Calculated properties

* Al(CH₃CH(CH₃)O)(CH₃)₂ on the Al-terminated γ-TiAl(110) surface: optB88-vdW//rev-vdW-DF2 (remark: the same calculation in rev-vdW-DF2 missed its lab check) Ead (negative = bound) -1.95 eV, ΔE_form (ref. Al(s), CH₄(g), H₂O(g), H₂(g)) 0.40 eV
* BuSH adsorbed on dried amorphous SiO2, with strained, exposed Si and 1.4 free OH per nm², molecular adsorption, coverage 0.69 nm⁻²: HSE06-D3//r²SCAN+rVV10 (remark: the same calculation in r2SCAN+rVV10 missed its lab check; one small patch, and a learned potential made the glass; the surface is metastable, as it has a lower form) energy of adsorption, negative when adsorption is favorable -1.27 eV
* AlMe3 adsorbed on β-Si3N4(0001) with 6.0 Cl and 6.0 NH per nm², molecular adsorption, coverage 0.67 nm⁻²: r²SCAN+rVV10 (remark: not checked against measurements; counts from the monomer, though the vapour can be largely dimers; at best metastable, as a reacted form is lower in r2SCAN+rVV10) energy of adsorption, negative when adsorption is favorable -0.38 eV
* atomic Cl adsorbate/Mo(110) system: r²SCAN+rVV10//rev-vdW-DF2 (remark: the same calculation in rev-vdW-DF2 missed its lab check) Ead (negative = bound) -4.57 eV, formation energy relative to HCl(g) and H₂(g) -2.30 eV
* SiCl₂ adsorbate on the silicon-terminated (112) face of tetragonal-phase MoSi₂: RPBE//rev-vdW-DF2 (remark: the same calculation in rev-vdW-DF2 missed its lab check) Ead (negative = bound) -1.42 eV, E_form (ref. HCl(g), SiH₄(g), H₂(g)) -1.50 eV
* ZnEt2 adsorbed on TiN(111), with a full layer of O in the places of the next N, molecular adsorption, coverage 0.68 nm⁻²: rev-vdW-DF2 (remark: not checked against measurements; an idealized termination) energy of adsorption, negative when adsorption is favorable -0.48 eV
* Co(acac)3 on hydroxylated α-Al₂O₃(0001) (15.3 bridging OH/nm²), molecular adsorption, coverage 0.73 nm⁻²: rev-vdW-DF2//r²SCAN+rVV10 (remark: not checked against measurements) energy of adsorption, negative when adsorption is favorable -0.79 eV
* BCl₃ on the bare (010) surface of orthorhombic NiSi (Pnma, b the shortest lattice parameter), molecular adsorption, coverage 0.89 nm⁻²: r²SCAN+rVV10 (remark: not checked against measurements; the thin slab distorts; the surface is metastable, as it has a lower form; at best metastable, as a reacted form is lower in r2SCAN+rVV10) energy of adsorption, negative when adsorption is favorable -1.64 eV
* SiMe2(NMe2)2 adsorbed on hydroxylated monoclinic HfO2(-111), with 2.3 terminal OH and 2.3 bridging OH per nm², molecular adsorption, coverage 0.76 nm⁻²: RPBE-D3//r²SCAN+rVV10 (remark: not checked against measurements) energy of adsorption, negative when adsorption is favorable -1.21 eV
* TiF₄ on unpassivated NiAl(110), molecular adsorption, coverage 1.08 nm⁻²: vdW-DF2 (remark: the same calculation in r2SCAN+rVV10 missed its lab check) energy of adsorption, negative when adsorption is favorable -1.00 eV
* TaCl₅ on unpassivated Cu₂O(111), molecular adsorption, coverage 0.81 nm⁻²: r²SCAN+rVV10 (remark: not checked against measurements; distant slab atoms move, so it may depend on the cell's size; the surface is metastable, as it has a lower form) energy of adsorption, negative when adsorption is favorable -3.50 eV
* Al/Ir-terminated IrAl(110) with adsorbed Al(CH₂CHCH₂)Cl₂: r²SCAN+rVV10//rev-vdW-DF2 (remark: the same calculation in rev-vdW-DF2 missed its lab check) Ead (negative = bound) -3.29 eV, ΔE_form (ref. Al(s), CH₄(g), HCl(g), H₂(g)) -1.75 eV
* H₂* on the Si-terminated RhSi(011) surface (MnP structure type, axes b < a < c): RPBE//rev-vdW-DF2 (remark: the same calculation in rev-vdW-DF2 missed its lab check) Ead (negative = bound) 0.01 eV
* SiH(NMe2)3 adsorbed on a free monolayer of h-BN, molecular adsorption, coverage 0.74 nm⁻²: r²SCAN+rVV10 (remark: not checked against measurements) energy of adsorption, negative when adsorption is favorable -0.55 eV
* PF₃ on CO-precovered Ru(0001) (5.9 CO/nm²), cell cross-section 1.02 nm^2: optB88-vdW//rev-vdW-DF2 (remark: the same calculation in rev-vdW-DF2 missed its lab check on clean surfaces) Ead (negative = bound) -1.76 eV, adsorption energy penalty vs. the clean surface (positive = weaker binding) 0.04 eV
* tBuOH adsorbed on hydroxylated anatase TiO2(001), with 4.7 terminal OH per nm², molecular adsorption, coverage 0.78 nm⁻²: RPBE-D3//r²SCAN+rVV10 (remark: not checked against measurements; the real surface's reconstruction is left out) energy of adsorption, negative when adsorption is favorable -0.83 eV
* AlCl₃ on AlN(10-10) capped by one F per surface Al and one H per surface N, molecular adsorption, coverage 1.08 nm⁻²: RPBE-D3//r²SCAN+rVV10 (remark: not checked against measurements; counts from the monomer, though the vapour can be largely dimers) energy of adsorption, negative when adsorption is favorable -1.10 eV
* HfBr4 adsorbed on Si0.5Ge0.5(100)-(2×1), with one H on each dimer atom, coverage 0.82 per nm², intact: RPBE-D3//r²SCAN+rVV10 (remark: not checked against measurements; one random arrangement of the alloy) energy of adsorption, negative when adsorption is favorable -0.56 eV
* SiH₃CH₃ adsorbate on the silicon-terminated (112) face of tetragonal-phase WSi₂: optB88-vdW//rev-vdW-DF2 (remark: the same calculation in rev-vdW-DF2 missed its lab check) Ead (negative = bound) -0.38 eV, E_form (ref. CH₄(g), SiH₄(g), H₂(g)) -0.13 eV
* MoF6 adsorbed on hydroxylated hexagonal La2O3(0001), with 10.0 OH per nm², coverage 0.83 per nm², intact: HSE06-D3//r²SCAN+rVV10 (remark: not checked against measurements; one of several forms of this termination; the surface is metastable, as it has a lower form; a bond of the surface opens) energy of adsorption, negative when adsorption is favorable -3.62 eV
* AlMe2Cl adsorbed on bare monoclinic WO3(001), coverage 0.92 per nm², intact: rev-vdW-DF2//r²SCAN+rVV10 (remark: not checked against measurements; counts from the monomer, though the vapour can be largely dimers; at best metastable, as a reacted form is lower in r2SCAN+rVV10) energy of adsorption, negative when adsorption is favorable -1.54 eV
* (benzene)(1,3-cyclohexadiene)ruthenium adsorbed on bare β-Mo2N(001), molecular adsorption, coverage 0.69 nm⁻²: rev-vdW-DF2 (remark: the same calculation in r2SCAN+rVV10 missed its lab check; partly dissociated, with a bond stretched by over 18%; the surface is metastable, as it has a lower form) energy of adsorption, negative when adsorption is favorable -2.76 eV
* atomic N adsorbed on θ-TaN(0001), with a full layer of NH in the places of the next N, 1.12 adsorbates per nm²: vdW-DF2 (remark: not checked against measurements; an idealized termination; a bond of the surface opens) energy of adsorption, negative when adsorption is favorable -3.43 eV, adsorption energy relative to ½ N₂ 1.69 eV
* AlCl₃ adsorbed on the Al-terminated Al₃Ta(110) surface: optB88-vdW//rev-vdW-DF2 (remark: the same calculation in rev-vdW-DF2 missed its lab check) Ead (negative = bound) -2.30 eV, formation energy relative to Al(s), HCl(g) and H₂(g) -5.59 eV
* TaCl₅ on a free-standing MoS₂ monolayer, molecular adsorption, coverage 0.72 nm⁻²: RPBE-D3//r²SCAN+rVV10 (remark: not checked against measurements) energy of adsorption, negative when adsorption is favorable -0.51 eV
* AlHCl₂ adsorbed on the Al-terminated Al₃Ti(110) surface: r²SCAN+rVV10//rev-vdW-DF2 (remark: the same calculation in rev-vdW-DF2 missed its lab check) Ead (negative = bound) -2.12 eV, formation energy relative to Al(s), HCl(g) and H₂(g) -3.80 eV
* aniline adsorbed on hydroxylated wurtzite ZnO(10-10), with 3.0 terminal OH, 3.0 bridging OH and 3.0 H2O per nm², molecular adsorption, coverage 0.75 nm⁻²: HSE06-D3//r²SCAN+rVV10 (remark: not checked against measurements) energy of adsorption, negative when adsorption is favorable -0.90 eV
* HNMe2 adsorbed on fluorinated rutile SnO2(110), with 4.7 terminal F and 4.7 bridging F per nm², molecular adsorption, coverage 0.78 nm⁻²: r²SCAN+rVV10 (remark: not checked against measurements; the gap nearly closes, so it's sensitive to the cell and method; depends on the slab's thickness) energy of adsorption, negative when adsorption is favorable -1.04 eV
* atomic Cl adsorbed on Pt(111), with a quarter layer of O in fcc hollows (2×2), 0.94 adsorbates per nm²: r²SCAN+rVV10 (remark: not checked against measurements; the program warned about an electronic state) energy of adsorption, negative when adsorption is favorable -2.67 eV, adsorption energy relative to ½ Cl₂ -1.36 eV
* SiH₄ adsorbed on the Co (0001) facet: r²SCAN+rVV10//rev-vdW-DF2 (remark: the same calculation in rev-vdW-DF2 missed its lab check; some starts fell apart, so it may be short-lived) Ead (negative = bound) -2.02 eV
* SiMe3(OH) adsorbed on Si(100)-(2×1), with one H on each dimer atom, molecular adsorption, coverage 0.85 nm⁻²: RPBE-D3//r²SCAN+rVV10 (remark: not checked against measurements) energy of adsorption, negative when adsorption is favorable -0.35 eV
* SiBr4 adsorbed on Si/Ti-terminated C54-TiSi2(131) (axes a < b < c): optB88-vdW//rev-vdW-DF2 (remark: the same calculation in rev-vdW-DF2 missed its lab check; a pose with a barely broken bond is lower; some starts fell apart, so it may be short-lived) Ead (negative = bound) -1.05 eV, E_form (ref. HBr(g), SiH₄(g), H₂(g)) -4.14 eV